First-principles data

Compound & System & Theory & Remark & Result \\
\hline
interstitial hydrogen near the Al2O3/Ge(001) heterointerface & 6.8 Å into the Ge from interface 2, the lower (001) face of Ge against Al2O3, bonded to 2 Ge at charge +1, bonded to 1 Ge at charge -1, Fermi level at the VBM of Ge, against H2 molecules & r²SCAN & one site in one model; not converged with the cell's size; not checked against measurements & formation energy for a defect charge of 0 1.54 eV \\
a-InZnO (In:Zn = 1:5) & Zn atom (bonded to 4 O at 1.93 to 1.99 Å) (the lower in coupling of 2 such), defect-free, quenched sample 4 & r2SCAN with semicore states & such values missed their lab check; a learned potential made the glass & zinc-67 quadrupolar coupling C_Q -17.7 MHz \\
a-GaZnO (Ga:Zn = 5:1) & O atom (bonded to 2 Ga and 1 Zn at 1.81 to 2.01 Å), defect-free, quenched sample 5 & LAK on r2SCAN geometries & such values missed their lab check; a learned potential made the glass & C_Q(¹⁷O) 4.84 MHz \\
amorphous In-Ga oxide (In:Ga = 1:5) & O atom (bonded to 3 Ga; 2.74 Å from the defect) at interstitial H (charge -1; as a hydroxyl; nearest metals Ga at 2.2 Å, In at 2.6 Å, Ga at 2.8 Å, Ga at 2.8 Å and Ga at 3.1 Å) & r²SCAN & not checked against measurements; a learned potential made the glass; metals trap two of the electrons, and in HSE06 such forms are almost never as stable as charge +1; includes a lasting rearrangement of the glass; without the cell's charged background, about 0.2 eV higher per unit of positive charge; with the core hole its sign may differ & initial-state O 1s core-level binding energy shift relative to the O average in the defect-free film -0.08 eV; O 1s BE shift (initial state only, same atom, defective minus pristine) 0.05 eV \\